Calculated properties

crystal & space group & system & functional & remark & work function [eV] \\
\hline
AuSn5Sb4 & I4/mmm & (100) surface, 6.4 Å film & r2SCAN+SOC & - & 4.51 \\
VWPd4 & P4/mmm & (110) surface, 5.8 Å film & HSE06 & - & 4.52 \\
EuIrSn$_{2}$(010) surface & Cmcm & 5.5 Å film & r2SCAN & - & 3.16 \\
Ti$_{4}$Pd$_{4}$Zn(001) surface & I4/mmm & 7.6 Å film & PBEsol & - & 4.15 \\
CsCl-type VTc(110) surface & - & 4.2 Å film & PBEsol & - & 4.59 \\
ZrPo(10$\bar{1}$0) surface & P6$_{3}$/mmc & 13.0 Å film & BLYP & - & 3.17 \\
ZrGe & Pnma & (001) surface, 10.7 Å film & r2SCAN+SOC & - & 3.77 \\
Sc$_{5}$HfZn$_{6}$ & - & film with its surfaces parallel to the (010) planes, about 14 Å thick ({110} on the underlying cubic axes) & HSE06 & - & 3.87 \\
Ti$_{2}$FeIn(110) surface & P4/mmm & 6.1 Å film & PBEsol & - & 4.37 \\
AuBi$_{2}$Sb(10$\bar{1}$0) surface & R$\bar{3}$m & 11.2 Å film & HSE06 & - & 4.38 \\
CaAu$_{4}$Cd$_{2}$(100) surface & I4/mmm & 10.6 Å film & HSE12 & - & 4.46 \\
Sc$_{6}$BiSe$_{3}$(010) surface & P2$_{1}$/m & 7.7 Å film & PBEsol & - & 3.42 \\
TiRh5Zn2 & I4/mmm & (100) surface, 3.9 Å film & LDA & - & 4.84 \\
Pt$_{2}$NiSi$_{4}$(10$\bar{1}$1) surface & R$\bar{3}$m & 9.7 Å film & PBEsol & - & 4.84 \\
SrGe & - & film with its surfaces parallel to the (001) planes, about 10 Å thick & r2SCAN & - & 2.94 \\
WPt2 & - & (010) film, about 8 Å thick, with Pd for the outermost Pt & PBEsol & - & 4.97 \\
Cu5Ge & C2/m & (100) surface, 7.6 Å film & HSE06 & - & 4.05 \\
La$_{4}$AgAl(110) surface & P4/mmm & 10.9 Å film & r2SCAN+rVV10 & - & 3.18 \\
Pd$_{2}$AgSn$_{4}$(10$\bar{1}$1) surface & R$\bar{3}$m & 3.7 Å film & PBEsol & - & 4.33 \\
Ti$_{3}$MoN$_{2}$(100) surface & C2/m & 8.5 Å film & PBEsol & - & 3.44 \\
RhTeBr & - & neutral Te vacancy in a sheet, 36-atom cell & HSE06 & doubtful & 5.92 \\
Zr$_{6}$GeSb$_{2}$(10$\bar{1}$0) surface & P$\bar{6}$2m & 19.5 Å film & BEEF-vdW & - & 3.92 \\
V7Co6 & R-3m & (10-11) surface, 4.0 Å film & vdW-DF2 & - & 4.58 \\
TaMoFe$_{4}$ & - & film with its surfaces parallel to the (10$\bar{1}$0) planes, about 8 Å thick, with Co for the outermost Fe & PBEsol & - & 4.44 \\